Q: What does r2SCAN+SOC give for VPtGa (space group I4mm)?
A: The average volume per atom is 14.1 Å3/atom.

Q: What does vdW-DF2 give for the (010) surface of LaRuSi2 (space group P21/m) (10.2 Å film)?
A: The E_vac − EF is 3.91 eV.

Task: estimate the DFT (r2SCAN) result for a neutral Ru-on-Nb antisite defect in NbRuFePt (space group Pmmm) (32-atom cell, from the pure elements).
Answer: defect formation enthalpy ΔHf 2.11 eV

Q: What does hybrid DFT (HSE06) give for a neutral Ta-on-Ga antisite in Ta4CuGa (space group I422) (24-atom cell)?
A: The electronic density of states near the Fermi level (within about 0.4 eV) is 0.586 states/eV per atom.

Q: What does DFT (PBEsol) give for NaLiMnBr4 (space group I-4)?
A: The magnetic moment is 0.71 μB per atom.

Q: What does HSE03 give for La3ScZn4 (space group P4/mmm)?
A: The computed bandgap is 0.00 eV.

Task: estimate the vdW-DF-cx result for K2RuBr6 (space group Fm-3m).
Answer: electronic density of states near the Fermi level (within about 0.4 eV) 0.489 states/eV per atom, spin polarisation near the Fermi level -70.65 % and highest spin moment of any atom 1.405 μ_B

Q: What does HSE12s give for a neutral Te-site vacancy in a sheet of ZrTe (36-atom cell)?
A: The highest spin moment of any atom is 0.270 μ_B.

Task: estimate the DFT (PBEsol) result for Co6Pt2Ni (space group C2/m).
Answer: magnetic moment 1.28 μB per atom

Task: estimate the r2SCAN+rVV10 result for CrSeBr (space group Pmmn).
Answer: ΔHf -1.04 eV atom⁻¹

Q: What does DFT (PBEsol) give for a (100)-oriented surface of Ca2IrPdZn (space group Imm2) (4.2 Å film)?
A: The computed bandgap is 0.00 eV.

Task: estimate the DFT (PBEsol) result for the (010) surface of Cs2SrZn2S4 (space group C2/m) (8.1 Å film).
Answer: surface energy per unit area 0.51 J/m2

Q: What does hybrid DFT (HSE06) give for a thin (100)-oriented layer of RbMgAgTe2 (about 9 Å thick, with Se for the outermost Te)?
A: The EA is 2.47 eV.

Task: estimate the HISS result for the (100) surface of CaPd4In2 (space group I4/mcm) (7.9 Å film).
Answer: E_vac − EF 4.28 eV

Q: What does OFR2 give for Cr3Mo3Ge2 (space group R32) (remark: doubtful: it includes the strain energy of another functional's geometry)?
A: The ΔHf is -0.07 eV atom⁻¹.

Task: estimate the HSE12 result for a neutral Zn-on-Mg antisite defect (next to 2 Ba, 9 Mg and 1 Zn) in BaMg11Zn (space group P-1) (26-atom cell).
Answer: electronic density of states near the Fermi level (within about 0.4 eV) 0.366 states/eV per atom

Q: What does N12 give for Sc4IrPd3 (space group P4/mmm)?
A: The electronic density of states near the Fermi level (within about 0.4 eV) is 0.715 states/eV per atom.

Task: estimate the DFT (r2SCAN) result for TiCo8 (space group I4/mmm) (remark: doubtful).
Answer: magnetic moment 1.35 μB per atom

Task: estimate the PBEsol+DMFT result for Mn4ZnGaC2 (space group P-6m2).
Answer: max. long-lived d moment (PM state) 1.388 μ_B, max. instantaneous d moment 2.311 μ_B and quasiparticle mass enhancement factor m*/mb 3.110

Q: What does HISS give for a neutral Ge-site vacancy (site 2 of 4) in Y3Fe2Ge7 (space group P2/m) (24-atom cell)?
A: The electronic density of states near the Fermi level (within about 0.4 eV) is 0.297 states/eV per atom, the spin polarisation near the Fermi level is -7.14 %, the total magnetization of the cell is 10.46 μ_B and the highest spin moment of any atom is 2.711 μ_B.

Task: estimate the hybrid DFT (HSE06) result for Cu2ZnSnS3Se (space group P1).
Answer: lattice constant a 7.824 Å, b lattice parameter 10.31 Å and unit-cell parameter c 10.31 Å

Q: What does PBEsol+DMFT give for Cr replacing Mn in Li2MnSnSe4 (space group I-4) (1 in 4)?
A: The max. long-lived d moment (PM state) is 4.797 μ_B and the max. instantaneous d moment is 4.819 μ_B.

Task: estimate the DFT (PBEsol) result for a neutral Rh vacancy (14-fold site) in TaRh2 (space group P63/mmc) (36-atom cell, Rh-rich).
Answer: defect formation enthalpy ΔHf 2.33 eV

Q: What does BLYP give for Ge replacing Si (site 2 of 5) in ordered Sn0.2Si0.8 (space group Cm) (1 in 24) (remark: doubtful: it includes the strain energy of another functional's geometry)?
A: The ΔE_sub is 0.06 eV.

Q: What does DFT (r2SCAN) give for a neutral F interstitial in Ge8S3SeTe4 (space group P1) (32-atom cell, from the pure elements) (remark: doubtful: it includes the strain energy of another functional's geometry)?
A: The defect formation enthalpy ΔHf is -2.40 eV.

Task: estimate the HSEsol result for a neutral Pt-on-Se antisite defect (next to 2 Pt and 1 Te) in a sheet of PtTeSe4 (36-atom cell) (remark: doubtful).
Answer: E_vac − E_VBM 5.46 eV

Task: estimate the hybrid DFT (HSE06) result for P replacing O (5-fold site) in Mg6ZrO8 (space group Fm-3m) (1 in 32).
Answer: ΔE_sub 7.22 eV

Task: estimate the DFT (LDA) result for Ag replacing Rh in RhPtGe2 (space group Pmn2_1) (1 in 8) (remark: doubtful: it includes the strain energy of another functional's geometry).
Answer: ΔE_sub 1.54 eV

Task: estimate the DFT (r2SCAN) result for S replacing O in double perovskite Ba2LiOsO6 (16.7% S).
Answer: electronic density of states near the Fermi level (within about 0.4 eV) 0.548 states/eV per atom

Q: What does rVV10 give for a free-standing 2D crystal of Cu2CrS4 (space group I-42m) (2 layers)?
A: The E_vac − E_VBM is 5.55 eV.

Q: What does DFT (PBEsol) give for Zr2VFe3 (space group P6_3/mmc)?
A: The magnetic moment is 0.38 μB per atom.

Task: estimate the HSE06+D3 result for a free-standing 2D crystal of NbPo2H (space group R3m) (1 layer).
Answer: EA 3.09 eV